Computed values

[r2SCAN on r2SCAN+rVV10 geometries] clean W(110), surface W atom (bonded to 10 W, and to 2 C and W of the adsorbate; 0.1 Å above the adsorbate-free surface's top heavy atom) beside intact adsorbed W(CO)6, surface coverage 0.88 nm⁻² (remark: partly dissociated, with a bond stretched by over 18%; at best metastable, as a reacted form is lower): ground-state Bader charge of W = 0.51 e, atoms-in-molecules (AIM) charge on W with the core vacancy present and its charge counted = -0.07 e